compound, symmetry, theory, spin splitting of the valence band [meV], α (VB spin splitting) [eV Å], conduction-band spin splitting [meV], conduction-band spin-splitting coefficient α [eV Å]
RbInBr2, "Pmmn, No. 59", r2SCAN + SOC, 0.00, 0.00, 0.00, 0.00